First-principles data

Within GGA-PBEsol, the (10-11) surface of Fe3GaAl (R-3m) (16.7 Å film) is found to have a work function φ of 4.38 eV. A (101)-oriented surface of Au$_3$BiMg$_2$ (P4/mmm, no. 123) (t$_{film}$ = 9.5 Å) was studied in HSE, where its work function φ equals 3.90 eV. The (010) surface of Mg8Ag2In (Imm2) (21.3 Å film) was studied in HSE, where its density of states within about 0.2 eV of the Fermi energy equals 0.317 states/eV per atom. A (010)-oriented surface of Cl$_4$Cu$_2$KTl (I222, no. 23) (t$_{film}$ = 11.0 Å) was studied in WC, where its EA equals 3.00 eV. Within r²SCAN, Br$_2$IInK (P1, no. 1) is found to have an enthalpy of formation of -1.36 eV per atom. Within GGA-PBEsol, the (010) surface of MgCd2S3 (Cmc21) (10.6 Å film) is found to have an EA of 4.18 eV. Within r²SCAN, BaP$_{10}$Si$_7$ (P1, no. 1) is found to have an enthalpy of formation of -0.37 eV per atom. A (110) film of In2Te (about 12 Å thick, with Au for the outermost In) was studied in HSE (remark: doubtful), where its work function φ equals 4.32 eV.